Simulation summary

r2SCAN+D3(BJ) predicts that TiMo3S6Se2 (Pmm2) has a density of states within about 0.4 eV of the Fermi energy of 0.331 states/eV per atom.
TPSS predicts that W at the Sc position in NiAs-type ScTe (P63/mmc, no. 194) (25% W-doped) has a density of states within about 0.4 eV of the Fermi energy of 0.798 states/eV per atom.
MS-PBEl predicts that In at the Zn position (next to 3 Hf, 8 Ni and 3 Zn) in Zn2Ni3Hf (P-3m1, no. 164) (1 out of 12) has a density of states within about 0.4 eV of the Fermi energy of 0.592 states/eV per atom.
r2SCAN predicts that NiPdPt6Ge4 (Pm) has a density of states within about 0.4 eV of the Fermi energy of 0.248 states/eV per atom, a Hill-averaged shear modulus G_H of 24.44 GPa, a polycrystalline Young's modulus (Hill) of 70.05 GPa, an energy relative to the composition-weighted average of PdPt3Ge2 and NiPt3Ge2 in their Pmc21 forms of 3.418 meV atom⁻¹, a ν_H of 0.433 and a polycrystalline longitudinal sound velocity of 3.752 km/s.
HSE12 gives Ni4ScAs2 (P42/mnm, no. 136) a density of states within about 0.4 eV of the Fermi energy of 0.431 states/eV per atom.
r2SCAN+SOC predicts that Al6Pt9Pd (Cm, no. 8) (pair in the close arrangement) has a density of states within about 0.4 eV of the Fermi energy of 0.286 states/eV per atom.
r2SCAN predicts that a neutral Ni monovacancy in NiFe2V (P4/mmm, no. 123) (32-atom supercell) (remark: doubtful) has a density of states within about 0.4 eV of the Fermi energy of 0.596 states/eV per atom, a spin polarization around the Fermi energy of -82.62 %, a total spin magnetic moment of the cell of 22.19 μB and a maximum local spin moment of 2.509 μB.
PBEsol gives Rh7Yb4Sb6 (Im-3m, no. 229) (remark: doubtful: two programs disagree under PBEsol) a density of states within about 0.4 eV of the Fermi energy of 3.802 states/eV per atom.